r2SCAN on r2SCAN+rVV10 geometries gives a C atom (bonded to 3 H and N; one of 8 alike) of intact adsorbed Zr(NMe2)4 on Si-terminated bare CoSi₂(111) surface (outermost trilayer Si-Co-Si) (adsorbate coverage of 0.91 per nm²) a ground-state Bader charge of C of 0.31 e, a final-state Bader charge of C, including the core-hole charge of -0.81 e, an adsorbate's uptake of Bader electrons in response to core ionisation (overstates the charge transfer) of 0.52 and a spread of the C 1s initial-state shifts across like atoms (highest minus lowest) of 0.22 eV.
DFT (r2SCAN) predicts that Zr solute atom at an Os lattice site near the I2 SF on (0001) of Os (space group P6₃/mmc, #194) (remark: not checked against measurements) has a segregation energy at the site closest to the fault plane (negative = bound) of -0.715 eV.
hybrid DFT (HSE06) predicts that H_O in a-InGaZnO₄ (cooling rate 270 K/ps) (electron chemical potential at the CBM, 23 sampled sites that can bind excess electrons) (remark: a learned potential made the glass; not checked against measurements) has a percentage of sites whose stable charge state is +1 of 91 %, a percentage of sites whose stable charge state is 0 of 4 % and a percentage of sites whose stable charge state is -1 of 4 %.
harmonic transition-state theory on RPBE//rev-vdW-DF2 gives the conversion of adsorbed Co(tmeda)Cl₂ and adsorbed AlI₃ to adsorbed Co(tmeda)Cl and adsorbed AlClI₃ on the Al/Co termination of CoAl(110) (tmeda: tetramethylethylenediamine) (remark: may include the slab's own magnetism; an adsorbate has partly split; only an estimate, as no saddle converged; further bonds break past the saddle) a 200 °C forward rate constant per site at unit coverages, log10(k/s⁻¹) of 8.3, a 300 °C forward rate constant per site at unit coverages, log10(k/s⁻¹) of 9.1 and a 400 °C forward rate constant per site at unit coverages, log10(k/s⁻¹) of 9.6.
DFT (r2SCAN) gives an isolated 1.17 nm thick (101̄0) slab of Ru (space group P6₃/mmc, #194) (10 atomic layers, Ru termination top and bottom, bulk-truncated d_12 = 0.78 Å) (remark: not checked against measurements; magnetic here, unlike the bulk, perhaps spuriously) an energy per atom relative to the bulk crystal at 0 K of 0.456 eV/atom and an excess energy normalized by the nominal surface area at 0 K of 3.16 J/m2.
r2SCAN+rVV10 gives the reaction [C6H4N3]* + Hf(NMe2)4 → NMe2* + [C6H4N3]Hf(NMe2)3 (Hf(NMe2)4 = tetrakis(dimethylamido)hafnium) at a full inhibitor layer of benzotriazole (bound by benzotriazole + OH* → C6H4N3* + H2O; 2.1 per nm²), less one molecule per cell, on amorphous SiO₂ with 4.1 OH per 100 Å² of surface (slab cell with a surface area of 1.45 nm²) (remark: an unconfirmed saddle; one patch of a glass that a learned potential made; the reference layer relaxed to a lower form; the slab has a lower form) a shorter reacting Hf-N distance at the transition state of 2.48 Å, a larger reactive Hf-N separation at the transition state of 3.11 Å, a shorter reacting N-Si distance at the transition state of 1.83 Å and a larger reactive N-Si separation at the transition state of 2.57 Å.
DFT (PBEsol) gives a lone copper atom adsorbed on the (311) plane of its own fcc crystal (Cu) (unreconstructed surface, larger 165-site supercell) (remark: not checked against measurements) a formation energy E_f, bulk reference of 0.24 eV.
hybrid DFT (HSE06) gives N on As's site next to a vacancy of Ga in zinc-blende GaAs (space group F-43m) (charge -2, spin 1/2, about C1 symmetry, nucleus: Ga with 4 As at 2.47 to 2.50 Å, 5.77 Å from the atom with the most spin) a local spin population from Voronoi analysis of 0.037 electrons, an atomic s spin population ρ_s (PAW sphere) of 0.003 electrons, a N_p↑ − N_p↓ in the atom's PAW sphere of 0.023 electrons and a N_d↑ − N_d↓ in the atom's PAW sphere of 0.005 electrons.